[r²SCAN] Sc3Ni2As2 (space group R-3m) (remark: the magnetic order is undecided): magnetic moment = 0.09 μB per atom
[r²SCAN] RaBiO3 (space group Pm-3m): magnetic moment = 0.00 μB per atom
[r2SCAN+rVV10] CeWO3N (space group #9) (remark: the magnetic order is undecided): magnetic moment = 0.17 μB per atom
[r²SCAN] NpIr2Si2 (space group #129): magnetic moment = 0.00 μB per atom
[r2SCAN+rVV10] Hg5O3BrF (space group #2): magnetic moment = 0.00 μB per atom
[PBE] YNi3Ga2 (space group #191): magnetic moment = 0.00 μB per atom
[r²SCAN] AgMn2FeTe4 (space group #115): magnetic moment = 0.62 μB per atom
[PBE] La3Ti4O12 (space group #38): magnetic moment = 0.00 μB per atom
[r2SCAN+U] Fe2VO3F3 (space group #1): magnetic moment = 0.00 μB per atom
[r²SCAN] Mn3Co6Sn2As (space group #65): magnetic moment = 1.34 μB per atom
[r²SCAN] TiPtPb (space group #216): magnetic moment = 0.00 μB per atom
[r²SCAN] Ra4SrUO8 (space group #2): magnetic moment = 0.00 μB per atom
[r2SCAN+rVV10] PtGe2O6 (space group #136): magnetic moment = 0.00 μB per atom
[r²SCAN] Pd3Bi2S2 (space group #199): magnetic moment = 0.00 μB per atom
[r²SCAN] KCuMgSe2 (space group I-4m2): magnetic moment = 0.00 μB per atom
[r2SCAN+rVV10] Cs3Ag3Sb2 (space group #166): magnetic moment = 0.00 μB per atom
[r2SCAN+rVV10] GdPtCu4 (space group F-43m): magnetic moment = 1.25 μB per atom
[r²SCAN] indium orthotantalate (space group #18): magnetic moment = 0.00 μB per atom
[r²SCAN] niobium monoboride (space group #141): magnetic moment = 0.00 μB per atom
[r²SCAN] NbSn13 (space group #6): magnetic moment = 0.00 μB per atom
[r2SCANh] ordered ZrI1.5Br0.5 (space group #8): magnetic moment = 0.00 μB per atom
[r²SCAN] Mn2RhIn (space group #139): magnetic moment = 0.00 μB per atom
[r²SCAN] Co5S6 (space group #148): magnetic moment = 0.09 μB per atom
[r²SCAN] SrAuN (space group #12): magnetic moment = 0.00 μB per atom